First-principles data

O vacancy with added S near the amorphous SiO₂/amorphous InGaZnO₄ interface, depth in a-InGaZnO₄ = 0.7 Å, relative to interface 2
functional: HSE
remark: one site in one model; one charge is only metastable; the glass itself may hold the carrier; this method missed its lab check
ε(+2/+1) − E_VBM, a-InGaZnO₄: 2.64 eV

O vacancy with extra SH, near the a-Al₂O₃/a-InGaZnO₄ interface, depth in a-Al₂O₃ = 0.6 Å, relative to interface 1
functional: HISS
remark: one site in one model; the passivant doesn't stay bonded at the defect; the defect moves or rebonds away from this site; includes a wider rearrangement of the stack; its depth differs with its charge; the same calculation in HSE06 missed its lab check
ε(+5/+3) − E_VBM, a-InGaZnO₄: 1.67 eV